Calculated properties

Within LAK on r2SCAN geometries, an H atom (neighbours Zn at 1.66 Å (which has 3 O), Zn at 1.71 Å (3 O); nearest O at 2.58 and 2.72 Å) at an O vacancy holding one H (charge +1; as H on metal; the missing O was bonded to 2 In and 2 Zn; nearest metals Zn at 1.8 Å, Zn at 1.8 Å, In at 2.6 Å, In at 2.7 Å and Ga at 2.8 Å) in amorphous InGaZnO4 (cooled at 270 K/ps) (remark: such values missed their lab check, which had only other elements; a learned potential made the glass) is found to have a C_Q(²H) of 0.051 MHz and an EFG asymmetry parameter η of 0.64.